{"formula": "CH3N(C)CHCN(CH)CH3* → CH3N(C)CHCN(C)CH3* + H* on Co(0001)", "xc": "rev-vdW-DF2", "C-H distance in the transition state (breaking bond) [Å]": 1.59, "magnitude of the transition state's imaginary frequency (rigid slab) [cm-1]": 724, "net Bader charge on the adsorbate in the transition state [e]": -0.96, "zero-point correction to the forward barrier [eV]": -0.13}
{"formula": "carbon-doped oxide (SiCOH) with one CH3 for every three Si (amorphous Si30C10O55H30 model)", "case": "reaction Si-CH3 + NH3 → Si-NH2 + CH4 of one molecule with one Si-CH3 bond, at one 1.83 Å bond picked as typical, with the attacked Si bonded to 3 O and 1 C, and the leaving C to 3 H and 1 Si at angles of 108°, 112° and 113° to the bond", "xc": "r²SCAN+rVV10", "remark": "barely checked against measurements; the glass is a bond-switching model; probably about 0.2 eV too low, to judge by coupled cluster on molecules", "transition-state energy (relative to the free gas and the empty glass) [eV]": 2.03, "activation barrier (from the molecule's lowest state beside the bond) [eV]": 2.31}